Q: What does DFT-HSE06 give for neutral oxygen at an interstitial site in ordered Sn₀.₃₇₅Si₀.₆₂₅ (Pm, No. 6) (32-atom cell)?
A: The calculated widest gap near the Fermi level is 0.828 eV and the calculated gap between filled and empty levels is 0.828 eV.

Q: What does SevenNet-l3i5 (machine-learned potential) give for TaO (Pm3̄m, No. 221)?
A: The formation energy is -2.02 eV/atom.

Task: estimate the DFT-HSE06 result for the (101) surface of MgCu2Zn4 (I4/mmm) (7.7 Å film).
Answer: calculated band gap 0.00 eV

Q: What does DFT-r2SCAN give for a neutral Fr interstitial in Fr2Ni3S4 (Fmmm) (36-atom cell)?
A: The largest shift of a host atom is 0.351 Å.